Simulation summary

Task: estimate the r2SCAN meta-GGA result for tetragonal WMn8Ni (space group #83).
Answer: formation energy per atom 0.03 eV/atom

Task: estimate the r2SCAN meta-GGA result for orthorhombic Ca2BN2F (space group #71).
Answer: formation energy per atom -2.03 eV/atom

Task: estimate the r2SCAN+rVV10 result for rhombohedral lutetium carbodiimide (space group #155).
Answer: volumetric mass density 4.74 g/cm^3, formation energy ΔEcp relative to the most competing phases 54 meV/atom and E_coh per atom 6.44 eV/atom

Q: What does HSE06 hybrid DFT give for hexagonal K2ThO3 (space group #193)?
A: The calculated VBM–CBM gap is 4.35 eV.

Task: estimate the PBEsol+DMFT at 600 K with a fixed double counting result for cubic VCo2Zn (space group #225) (double counting: fixed, kelvin: 600).
Answer: percentage of magnetic-ion-derived states at the poorer edge of the DMFT gap Eg, reported as 0 if Eg is zero or set by a wide band 0.0 %

Task: estimate the r2SCAN meta-GGA result for orthorhombic sodium monophosphide (space group #20).
Answer: volumetric mass density 1.85 g/cm^3, formation energy ΔEcp relative to the most competing phases 62 meV/atom and E_coh per atom 2.68 eV/atom

Q: What does r2SCAN+rVV10 give for orthorhombic BeSbF5 (space group #62)?
A: The calculated VBM–CBM gap is 5.73 eV.

Task: estimate the r2SCAN meta-GGA result for clinopyroxene NaTiSi2O6.
Answer: calculated VBM–CBM gap 0.58 eV

Task: estimate the r2SCAN meta-GGA result for EuCd2 (space group Imma).
Answer: formation energy per atom -0.38 eV/atom

Q: What does r2SCAN meta-GGA give for cubic sodium hexafluoroarsenate (space group #225)?
A: The B0 is 26 GPa.

Q: What does r2SCAN meta-GGA give for hexagonal Pd2Ge?
A: The total magnetic moment per atom is 0.00 μ_B/atom.

Q: What does HSE06 hybrid DFT give for rhombohedral Li5MgPbBi (space group #160)?
A: The calculated smallest direct band-gap energy Eg,dir is 0.88 eV, the volumetric mass density is 5.08 g/cm^3 and the formation energy ΔEcp relative to the most competing phases is 9 meV/atom.